Calculated properties

compound & case & functional & remark & result \\
\hline
Si–O bond cleavage in Si(OSiH$_{3}$)$_{2}$(OH)-OSiH$_{3}$ (SiO$_{2}$ cluster model) by HO$_{2}$⁻ in aqueous solution with the anion's O–O bond left intact & explicit solvation by 3 further H2O, 1 mol dm⁻³ etchant, by an associative mechanism & ωB97M-V/SMD//B3LYP-D4 & this method missed its lab check; the change with temperature is unreliable & ΔG‡(80 °C, largest rise from reactants or any earlier minimum) 67.7 kJ/mol; per-bond log10 TST rate (rate in s⁻¹) for 1 M etchant at T = 80 °C 2.9 \\
aqueous cleavage of the Si-O bond of Si(C3H7)(OH)2-OSiH3 (a cluster model of a low-k film or a silane's monolayer) by acid hydrolysis with H3O⁺ & explicit solvation by 3 further H2O, 1 mol dm⁻³ etchant, by an associative mechanism & ωB97M-V/SMD//B3LYP-D4 & this method missed its lab check; the change with temperature is unreliable; probably too high, as the hydronium must stay beside the bond & ΔG‡(80 °C, largest rise from reactants or any earlier minimum) 100.7 kJ/mol; per-bond log10 TST rate (rate in s⁻¹) for 1 M etchant at T = 80 °C -2.0; ΔG‡(160 °C, largest rise from reactants or any earlier minimum) 117.0 kJ/mol; per-bond log10 TST rate (rate in s⁻¹) for 1 M etchant at T = 160 °C -1.2 \\
HF-assisted hydrolysis of the Si-Br bond of SiH(SiH$_{3}$)$_{2}$-Br (cluster model of halogen-etched Si) in water & explicit solvation by 3 further H2O, 1 mol dm⁻³ etchant, by an associative mechanism & ωB97M-V/SMD//B3LYP-D4 & this method missed its lab check; the change with temperature is unreliable; rough, as its top isn't a saddle & ΔG‡(80 °C, largest rise from reactants or any earlier minimum) 40.8 kJ/mol; per-bond log10 TST rate (rate in s⁻¹) for 1 M etchant at T = 80 °C 6.8 \\
aqueous oxidation of the Si-Si bond of SiH(OSiH3)(SiH3)-SiH3 (a cluster model of silicon's native oxide) by peracetic acid & 3 extra explicit H2O, [etchant] = 1 M, multistep oxidation pathway & ωB97M-V/SMD//B3LYP-D4 & this method missed its lab check; the change with temperature is unreliable & ΔG‡(80 °C, largest rise from reactants or any earlier minimum) 98.6 kJ/mol; per-bond log10 TST rate (rate in s⁻¹) for 1 M etchant at T = 80 °C -1.7 \\
H$_{3}$PO$_{4}$ attack on a Si(CH$_{3}$)$_{3}$-NHSiH$_{3}$ cluster representing SiCN with Si–N bond rupture in aqueous medium & microsolvated by 3 additional H2O, c(etchant) = 1 mol/L, direct path without an adduct & ωB97M-V/SMD//B3LYP-D4 & this method missed its lab check; the change with temperature is unreliable; ωB97M-V's Si-N barriers are far below those from measured etch rates & ΔG‡(80 °C, largest rise from reactants or any earlier minimum) 57.5 kJ/mol; per-bond log10 TST rate (rate in s⁻¹) for 1 M etchant at T = 80 °C 4.4; ΔG‡(160 °C, largest rise from reactants or any earlier minimum) 74.0 kJ/mol; per-bond log10 TST rate (rate in s⁻¹) for 1 M etchant at T = 160 °C 4.0 \\
the aqueous cleavage of the Si-O bond of SiF3-OSiH3 (a cluster model of SiO2) by HF2⁻ & 3 further explicit waters, etchant at 1 mol/L, associative path & ωB97M-V/SMD//B3LYP-D4 & this method missed its lab check; the change with temperature is unreliable; rough, as its top isn't a saddle & ΔG‡(80 °C, largest rise from reactants or any earlier minimum) 34.5 kJ/mol; per-bond log10 TST rate (rate in s⁻¹) for 1 M etchant at T = 80 °C 7.8 \\
aqueous cleavage of the Si-Br bond of Si(SiH3)3-Br (a cluster model of silicon after a halogen's etch) by water (helped by NH4⁺) & explicit solvation by 3 further H2O, 1 mol dm⁻³ etchant, by an associative mechanism & ωB97M-V/SMD//B3LYP-D4 & this method missed its lab check; the change with temperature is unreliable & ΔG‡(80 °C, largest rise from reactants or any earlier minimum) 45.8 kJ/mol; per-bond log10 TST rate (rate in s⁻¹) for 1 M etchant at T = 80 °C 6.1 \\
hydrolytic Si–Cl scission in Si(OH)$_{3}$-Cl by H$_{3}$O⁺ under acidic aqueous conditions & explicit solvation by 3 further H2O, 1 mol dm⁻³ etchant, by an associative mechanism & ωB97M-V/SMD//B3LYP-D4 & this method missed its lab check; the change with temperature is unreliable; probably too high, as the hydronium must stay beside the bond & ΔG‡(80 °C, largest rise from reactants or any earlier minimum) 76.1 kJ/mol; per-bond log10 TST rate (rate in s⁻¹) for 1 M etchant at T = 80 °C 1.6; ΔG‡(160 °C, largest rise from reactants or any earlier minimum) 92.6 kJ/mol; per-bond log10 TST rate (rate in s⁻¹) for 1 M etchant at T = 160 °C 1.8 \\
Si–O bond scission in SiF$_{3}$-OSi(OSiH$_{3}$)$_{3}$, a molecular model of SiO$_{2}$, via acidic hydrolysis with H$_{3}$O⁺ in water & explicit solvation by 3 further H2O, 1 mol dm⁻³ etchant, by an associative mechanism & ωB97M-V/SMD//B3LYP-D4 & this method missed its lab check; the change with temperature is unreliable; probably too high, as the hydronium must stay beside the bond & ΔG‡(80 °C, largest rise from reactants or any earlier minimum) 77.1 kJ/mol; per-bond log10 TST rate (rate in s⁻¹) for 1 M etchant at T = 80 °C 1.5; ΔG‡(160 °C, largest rise from reactants or any earlier minimum) 95.8 kJ/mol; per-bond log10 TST rate (rate in s⁻¹) for 1 M etchant at T = 160 °C 1.4 \\
aqueous cleavage of the Si-H bond of Si(SiH3)(CH3)(OH)-H (a cluster model of silicon with carbon) by F⁻ & explicit solvation by 3 further H2O, 1 mol dm⁻³ etchant, by an associative mechanism & ωB97M-V/SMD//B3LYP-D4 & this method missed its lab check; the change with temperature is unreliable & ΔG‡(80 °C, largest rise from reactants or any earlier minimum) 94.1 kJ/mol; per-bond log10 TST rate (rate in s⁻¹) for 1 M etchant at T = 80 °C -1.1 \\
the aqueous cleavage of the Si-O bond of Si(OH)F2-OSiH3 (a cluster model of SiO2) by NH3 & 3 further explicit waters, etchant at 1 mol/L, associative path & ωB97M-V/SMD//B3LYP-D4 & this method missed its lab check; the change with temperature is unreliable & maximum Gibbs energy rise from the reactants or any on- or off-path minimum to a later transition state at 80 °C 80.7 kJ/mol; per-bond log10 TST rate (rate in s⁻¹) for 1 M etchant at T = 80 °C 0.9 \\
SiGe cluster model GeH(SiH$_{3}$)(OH)-H undergoing Ge-H oxidation by H$_{2}$O$_{2}$ in water & one-step oxidation, [etchant] = 1 M, 3 extra explicit H2O & ωB97M-V/SMD//B3LYP-D4 & this method missed its lab check; the change with temperature is unreliable; B3LYP-D4 and ωB97M-V disagree, so the saddle may be misplaced; probably too high, as this functional overestimates saddles with a long O-O bond; ωB97M-V's barriers for Ge and SiGe are far above those from measured etch rates & ΔG‡(80 °C, largest rise from reactants or any earlier minimum) 172.1 kJ/mol; per-bond log10 TST rate (rate in s⁻¹) for 1 M etchant at T = 80 °C -12.6 \\
aqueous cleavage of the Si-Si bond of Si(OSiH3)(SiH3)2-SiH3 (a cluster model of silicon under its native oxide) by water & associative route in pure H₂O, 3 explicit waters in addition to the reactants & ωB97M-V/SMD//B3LYP-D4 & this method missed its lab check; the change with temperature is unreliable; a lower path may exist & ΔG‡(80 °C, largest rise from reactants or any earlier minimum) 116.7 kJ/mol; lg(k/s⁻¹) per bond from Eyring theory in pure H2O at 80 °C -4.4; ΔG‡(160 °C, largest rise from reactants or any earlier minimum) 130.5 kJ/mol; lg(k/s⁻¹) per bond from Eyring theory in pure H2O at 160 °C -2.8 \\
aqueous Si–H cleavage reaction between HF and Si(OSiH$_{3}$)$_{2}$(SiH$_{3}$)-H (a molecular model of the native oxide layer on Si) & explicit solvation by 3 further H2O, 1 mol dm⁻³ etchant, by an associative mechanism & ωB97M-V/SMD//B3LYP-D4 & this method missed its lab check; the change with temperature is unreliable & ΔG‡(80 °C, largest rise from reactants or any earlier minimum) 87.8 kJ/mol; per-bond log10 TST rate (rate in s⁻¹) for 1 M etchant at T = 80 °C -0.1 \\
Sc–O bond scission in Sc(OH)$_{2}$(H$_{2}$O)-OSc(OH)$_{2}$(H$_{2}$O), a molecular model of Sc$_{2}$O$_{3}$, via acidic hydrolysis with H$_{3}$O⁺ in water & hydrolysis in 1 M etchant with 3 extra explicit solvent waters & ωB97M-V/SMD//B3LYP-D4 & this method missed its lab check; the change with temperature is unreliable; the metal has fewer neighbors than in many solids, so may react far more easily than its film; the metal may hold too few waters; ωB97M-V's barriers on metals are below measured ones; forms with a further bridge, which can be much lower, were left out & ΔG‡(80 °C, largest rise from reactants or any earlier minimum) 67.9 kJ/mol; per-bond log10 TST rate (rate in s⁻¹) for 1 M etchant at T = 80 °C 2.8; ΔG‡(160 °C, largest rise from reactants or any earlier minimum) 73.0 kJ/mol; per-bond log10 TST rate (rate in s⁻¹) for 1 M etchant at T = 160 °C 4.2 \\
OH⁻-induced splitting of the Si–N bond of the water-solvated silicon nitride cluster Si(NHSiH$_{3}$)(NH$_{2}$)$_{2}$-NHSiH$_{3}$ & explicit solvation by 3 further H2O, 1 mol dm⁻³ etchant, by an associative mechanism & ωB97M-V/SMD//B3LYP-D4 & this method missed its lab check; the change with temperature is unreliable; ωB97M-V's Si-N barriers are far below those from measured etch rates & ΔG‡(80 °C, largest rise from reactants or any earlier minimum) 71.0 kJ/mol; per-bond log10 TST rate (rate in s⁻¹) for 1 M etchant at T = 80 °C 2.4 \\
reaction of Si(OH)$_{3}$–N(CH$_{3}$)$_{2}$ (model compound for SiCN) with HF and the H$_{3}$O⁺ ion that cleaves the Si–N linkage in water & associative mechanism, 3 additional explicit waters, preformed etchant complex at 1 mol/L & ωB97M-V/SMD//B3LYP-D4 & this method missed its lab check; the change with temperature is unreliable; ωB97M-V's Si-N barriers are far below those from measured etch rates & ΔG‡(80 °C, largest rise from reactants or any earlier minimum) 32.4 kJ/mol; log10 of the Eyring rate constant per bond (s⁻¹) at 80 °C and 1 M preassociated etchant 8.1 \\
aqueous cleavage of the Ge-H bond of GeH(GeH3)2-H (a cluster model of germanium) by HF with H3O⁺ & 3 additional explicit water molecules, 1 M preassociated etchant, direct pathway without adduct formation & ωB97M-V/SMD//B3LYP-D4 & this method missed its lab check; the change with temperature is unreliable; ωB97M-V's barriers for Ge and SiGe are far above those from measured etch rates & ΔG‡(80 °C, largest rise from reactants or any earlier minimum) 141.5 kJ/mol; log10 of the Eyring rate constant per bond (s⁻¹) at 80 °C and 1 M preassociated etchant -8.1 \\
aqueous cleavage of the Si-C bond of Si(CH2SiH3)(OH)2-CH2SiH3 (a cluster model of SiC or SiCO) by water (helped by H2PO4⁻) & dissociative route in 1 M etchant with 3 extra explicit solvent waters & ωB97M-V/SMD//B3LYP-D4 & this method missed its lab check; the change with temperature is unreliable & ΔG‡(80 °C, largest rise from reactants or any earlier minimum) 168.1 kJ/mol; per-bond log10 TST rate (rate in s⁻¹) for 1 M etchant at T = 80 °C -12.0; ΔG‡(160 °C, largest rise from reactants or any earlier minimum) 184.6 kJ/mol; per-bond log10 TST rate (rate in s⁻¹) for 1 M etchant at T = 160 °C -9.3 \\
H$_{3}$PO$_{4}$-induced Si–O scission in the Si(SiH$_{3}$)$_{3}$-OH cluster model of silicon under aqueous conditions & microsolvated by 3 additional H2O, c(etchant) = 1 mol/L, direct path without an adduct & ωB97M-V/SMD//B3LYP-D4 & this method missed its lab check; the change with temperature is unreliable & ΔG‡(80 °C, largest rise from reactants or any earlier minimum) 68.2 kJ/mol; per-bond log10 TST rate (rate in s⁻¹) for 1 M etchant at T = 80 °C 2.8; ΔG‡(160 °C, largest rise from reactants or any earlier minimum) 83.8 kJ/mol; per-bond log10 TST rate (rate in s⁻¹) for 1 M etchant at T = 160 °C 2.8 \\
aqueous cleavage of the As-O bond of As(OH)2-OAs(OH)2 (a cluster model of the native oxide of a III-V compound of As) by HF2⁻ & microsolvated by 3 additional H2O, c(etchant) = 1 mol/L, direct path without an adduct & ωB97M-V/SMD//B3LYP-D4 & this method missed its lab check; the change with temperature is unreliable & ΔG‡(80 °C, largest rise from reactants or any earlier minimum) 69.1 kJ/mol; per-bond log10 TST rate (rate in s⁻¹) for 1 M etchant at T = 80 °C 2.6 \\
aqueous cleavage of the Si-Si bond of SiH2(OH)-SiH2PH2 (a cluster model of phosphorus-doped silicon) by OH⁻ & explicit solvation by 3 further H2O, 1 mol dm⁻³ etchant, by an associative mechanism & ωB97M-V/SMD//B3LYP-D4 & this method missed its lab check; the change with temperature is unreliable & ΔG‡(80 °C, largest rise from reactants or any earlier minimum) 54.5 kJ/mol; per-bond log10 TST rate (rate in s⁻¹) for 1 M etchant at T = 80 °C 4.8 \\
oxidation of the Ge-Si bond in the SiGe cluster model GeH(GeH$_{3}$)(SiH$_{3}$)-SiH$_{3}$ by aqueous peracetic acid & one-step oxidation, [etchant] = 1 M, 3 extra explicit H2O & ωB97M-V/SMD//B3LYP-D4 & this method missed its lab check; the change with temperature is unreliable; ωB97M-V's barriers for Ge and SiGe are far above those from measured etch rates & ΔG‡(80 °C, largest rise from reactants or any earlier minimum) 120.7 kJ/mol; per-bond log10 TST rate (rate in s⁻¹) for 1 M etchant at T = 80 °C -5.0 \\
aqueous cleavage of the Si-O bond of Si(OH)3-OAl(OH)3⁻ (a cluster model of a silicate of Al) by HF2⁻ & explicit solvation by 3 further H2O, 1 mol dm⁻³ etchant, by an associative mechanism & ωB97M-V/SMD//B3LYP-D4 & this method missed its lab check; the change with temperature is unreliable; continuum solvation is poor at so high a charge; the metal has fewer neighbors than in many solids, so may react far more easily than its film; the metal may hold too few waters; forms with a further bridge, which can be much lower, were left out & ΔG‡(80 °C, largest rise from reactants or any earlier minimum) 72.5 kJ/mol; per-bond log10 TST rate (rate in s⁻¹) for 1 M etchant at T = 80 °C 2.1 \\